First-principles data

* Zr3Au/InGaP2(110) contact: r²SCAN with HSE06 band edges (remark: this method failed its lab check) barrier height Φ_Bn 0.42 eV, barrier height Φ_Bp 1.32 eV
* Ag2HgGeTe2Se2 (space group Fmm2, no. 42): r²SCAN+rVV10 electric field gradient V_zz at Ge -0.32 ×10²¹ V/m², EFG asymmetry (Ge) 0.66, magnitude of the Ge quadrupole coupling constant 1.49 MHz, highest Ge NQR frequency 0.240 MHz
* ZrCuSiP (space group P4/nmm, no. 129), hole carriers: HSE06+SOC S (900 K, doping 1e+21 cm⁻³) -5 μV/K
* beta-AgGaO2, neutral gallium monovacancy, Ga-rich: r2SCAN meta-GGA (remark: ends as Ag on Ga's site beside a vacancy of Ag) E_f 7.5 eV
* SrMg5Ir2 (space group Immm): r2SCAN meta-GGA magnitude of the Ir quadrupole coupling constant 74.4 MHz, highest Ir NQR frequency 41.9 MHz
* Ca5Si2N6 (space group C2/m, no. 12), hole carriers: r²SCAN+SOC maximum S²σ/τ at 900 K 22 ×10¹⁰ W/(m K² s)
* ZrCo2Cu (space group P4/mmm, no. 123): r²SCAN+SOC magnetocrystalline anisotropy K -0.37 MJ/m³, MAE -0.060 meV per magnetic atom
* Hf3RhIr2 (space group P4/mmm, no. 123), 193Ir Mössbauer spectroscopy: r2SCAN meta-GGA quadrupole splitting (QS) at the Ir site -1.51 mm/s, electric field gradient V_zz at Ir -9.80 ×10²¹ V/m², EFG asymmetry (Ir) 0.00